According to r2SCAN-D4/SMD//B3LYP-D4 with 12 explicit outer waters, H⁺ dissociation from aqueous [VO₂Cl(OH)]⁻ to form [VO₃Cl]²⁻ (remark: the same calculation in ωB97M-V/SMD missed its lab check; the method's mean absolute error on like measurements is 2.6 log units) has a pK_a at 25 °C of 5.6.
At the LC-ωPBE-D3(BJ)/SMD//B3LYP-D4 with no outer waters and a literature proton hydration energy level, the deprotonation of [Si(C₃H₃O₄)(OH)₃] to [Si(C₃H₂O₄)(OH)₃]⁻ and H⁺ in aqueous solution (ligand, in any protonation state: malonate) (remark: the same calculation in ωB97M-V/SMD missed its lab check; the method's mean absolute error on like measurements is 4.1 log units) shows a pK_a at 25 °C of 3.9.
According to PBE0-D3(BJ)/SMD//B3LYP-D4 with no outer waters and a literature proton hydration energy, the deprotonation of [CrCl₃(H₂O)₃] to [CrCl₃(OH)(H₂O)₂]⁻ and H⁺ in aqueous solution (remark: the same calculation in ωB97M-V/SMD missed its lab check; the method's mean absolute error on like measurements is 4.1 log units) has a pK_a at 25 °C of 7.9.
At the ωB97M-V/C-PCM//B3LYP-D4 with no outer waters and a literature proton hydration energy level, the aqueous-phase reaction Si(C₂H₃O₂)(OH)₃ + H₂O → Si(C₂H₃O₂)(OH)₄⁻ + H⁺ (ligand, in any protonation state: acetate) (remark: the same calculation in ωB97M-V/SMD missed its lab check) shows a pK_a at 25 °C of 8.8.
At the PBE0-D3(BJ)/SMD//B3LYP-D4 with 12 explicit outer waters level, the ionization equilibrium [Cu(HSO₄)(H₂O)₅]⁺ ⇌ H⁺ + [Cu(SO₄)(H₂O)₅] in aqueous media (ligand, in any protonation state: sulfate) (remark: the same calculation in ωB97M-V/SMD missed its lab check; the method's mean absolute error on like measurements is 2.2 log units) shows a pK_a at 25 °C of -2.7.
At the DLPNO-CCSD(T)/CBS//B3LYP-D4 plus ωB97M-V/SMD solvation with no outer waters and a literature proton hydration energy level, the aqueous acid–base equilibrium C₂H₆NO₂⁺ ⇌ H⁺ + C₂H₅NO₂ (ligand, in any protonation state: acetohydroxamate) (remark: the same calculation in ωB97M-V/SMD missed its lab check; the method's mean absolute error on like measurements is 3.2 log units) shows a pK_a at 25 °C of -5.1.
At the ωB97M-V/SMD//B3LYP-D4 with no outer waters and a literature proton hydration energy level, the aqueous equilibrium [Si(H2SiO4)(OH)3]⁻ ⇌ [SiO(H2SiO4)(OH)2]²⁻ + H⁺ (ligand, in any protonation state: silicate) (remark: this method missed its lab check; the method's mean absolute error on like measurements is 4.1 log units) shows a pK_a at 25 °C of 14.9 and a standard Gibbs energy of reaction (Δ_rG°) at 25 °C of 85.0 kJ/mol.
According to ωB97M-V/SMD//B3LYP-D4 with 12 explicit outer waters, the aqueous equilibrium [TiO(C2H2O4)(H2O)4]²⁺ ⇌ [Ti(C2O4)(OH)(H2O)3]⁺ + H2O + H⁺ (ligand, in any protonation state: oxalate) (remark: this method missed its lab check; the method's mean absolute error on like measurements is 1.6 log units; a structure keeps a stray imaginary mode) has a pK_a at 25 °C of -3.6 and a standard Gibbs energy of reaction (Δ_rG°) at 25 °C of -20.5 kJ/mol.
According to r2SCAN-D4/SMD//B3LYP-D4 with no outer waters and a literature proton hydration energy, the aqueous equilibrium [WO2(C2H4NO2)(OH)(H2O)] ⇌ [WO2(C2H4NO2)(OH)2]⁻ + H⁺ (ligand, in any protonation state: glycinate) (remark: the same calculation in ωB97M-V/SMD missed its lab check; the method's mean absolute error on like measurements is 4.0 log units) has a pK_a at 25 °C of 1.6.
According to LC-ωPBE-D3(BJ)/SMD//B3LYP-D4 with no outer waters and a literature proton hydration energy, the aqueous equilibrium [FeF3(H2O)2]⁻ ⇌ [FeF3(OH)]²⁻ + H2O + H⁺ (remark: the same calculation in ωB97M-V/SMD missed its lab check; the method's mean absolute error on like measurements is 4.1 log units) has a pK_a at 25 °C of 14.5.
According to PBE0-D3(BJ)/SMD//B3LYP-D4 with 12 explicit outer waters, the aqueous equilibrium [Fe(C3H2O4)(H2O)4]⁺ ⇌ [Fe(C3H2O4)(OH)(H2O)3] + H⁺ (ligand, in any protonation state: malonate) (remark: the same calculation in ωB97M-V/SMD missed its lab check; the method's mean absolute error on like measurements is 2.2 log units) has a pK_a at 25 °C of 4.0.
At the LC-ωPBE-D3(BJ)/SMD//B3LYP-D4 with no outer waters and a literature proton hydration energy level, the aqueous-phase conversion of [GeF₃(OH)₂]⁻ to [GeF₃(OH)₃]²⁻ that consumes H₂O and liberates H⁺ (remark: the same calculation in ωB97M-V/SMD missed its lab check; the method's mean absolute error on like measurements is 4.1 log units) shows a pK_a at 25 °C of 15.2.